At the revPBE level, ScAlN₂ [#123] ((100)-plane biaxial strain: +2.4%) shows a calculated electronic band gap of 0.75 eV. At the PBE+U level, CsVO2F2 [Pnma] shows a cell volume per atom of 21.9 Å^3/atom. According to RPBE, BaO₂ [#62] (pressure: 1.5 GPa) has a calculated minimum vertical band gap of 3.766 eV. At the SevenNet-l3i5 (machine-learned potential) level, CsP₄F₁₃ [#82] (-0.75% [001] uniaxial strain) shows a cell volume per atom of 17.6 Å^3/atom.